{"formula": "RbK2InCl4", "sg": "P2/m", "case": "-0.75% biaxial strain in the (001) plane", "xc": "r²SCAN", "longest distance from In to its first shell of neighbours [Å]": 3.231, "strain normal to the (001) plane [%]": 0.872}
{"formula": "In1 Pt2 Zn1", "sg": "Pmm2, no. 25", "xc": "r²SCAN", "longest distance from In to its first shell of neighbours [Å]": 3.072}
{"formula": "ordered In0.8Al0.2P0.2As0.8", "sg": "Imm2, no. 44", "case": "at 4.5 GPa", "xc": "HSE", "longest distance from In to its first shell of neighbours [Å]": 2.583, "change in volume [%]": -5.987}
{"formula": "ordered InAs0.4Sb0.6", "sg": "Imm2, no. 44", "case": "biaxially strained by -1.5% in the (001) plane", "xc": "r²SCAN", "longest distance from In to its first shell of neighbours [Å]": 2.827, "strain normal to the (001) plane [%]": 1.593}
{"formula": "InGaSe2I2", "sg": "Cm", "case": "+0.75% biaxial strain in the (010) plane", "xc": "r²SCAN+D3(BJ)", "longest distance from In to its first shell of neighbours [Å]": 2.690, "strain normal to the (010) plane [%]": -0.197}
{"formula": "Al1 In2 Pd9", "sg": "Immm, no. 71", "case": "biaxially strained by +1.6% in the (001) plane", "xc": "r²SCAN", "longest distance from In to its first shell of neighbours [Å]": 2.888, "strain normal to the (001) plane [%]": -2.163}
{"formula": "In6 P1 Sb5", "sg": "C222, no. 21", "case": "at 1.5 GPa", "xc": "r²SCAN", "longest distance from In to its first shell of neighbours [Å]": 2.819, "change in volume [%]": -2.938}
{"formula": "Y4In3GaSe2", "sg": "Pm", "case": "+2.4% uniaxial strain along [010]", "xc": "r²SCAN", "longest distance from In to its first shell of neighbours [Å]": 2.736, "mean transverse strain [%]": -0.783}
{"formula": "Au1 In1 Te2", "sg": "P1, no. 1", "xc": "r²SCAN", "longest distance from In to its first shell of neighbours [Å]": 2.936}
{"formula": "CdInGaSe2Te2", "sg": "C2", "case": "+1.2% uniaxial strain along [001]", "xc": "r²SCAN", "longest distance from In to its first shell of neighbours [Å]": 2.802, "mean transverse strain [%]": -0.401}
{"formula": "As3 Ba3 In2 P1", "sg": "C2, no. 5", "case": "at 4 GPa", "xc": "HSE", "longest distance from In to its first shell of neighbours [Å]": 2.692, "change in volume [%]": -8.090}
{"formula": "AlIn3N2PAs", "sg": "P1", "case": "-3% uniaxial strain along [001]", "xc": "HSE", "longest distance from In to its first shell of neighbours [Å]": 2.212, "mean transverse strain [%]": 0.874}
{"formula": "In3SbTe2", "sg": "Immm", "case": "at 1 GPa", "xc": "r²SCAN", "longest distance from In to its first shell of neighbours [Å]": 3.118, "change in volume [%]": -1.897}
{"formula": "ordered InSe2.5S0.5", "sg": "P1, no. 1", "xc": "r²SCAN+D3(BJ)", "longest distance from In to its first shell of neighbours [Å]": 2.655}
{"formula": "ordered Al0.25In0.25Ga0.5As0.75Sb0.25", "sg": "Amm2, no. 38", "case": "biaxially strained by +1.5% in the (001) plane", "xc": "r²SCAN", "longest distance from In to its first shell of neighbours [Å]": 2.715, "strain normal to the (001) plane [%]": -1.441}
{"formula": "RhIn2", "sg": "Cmc21", "case": "-1.5% uniaxial strain along [001]", "xc": "r²SCAN", "longest distance from In to its first shell of neighbours [Å]": 2.718, "mean transverse strain [%]": 0.630}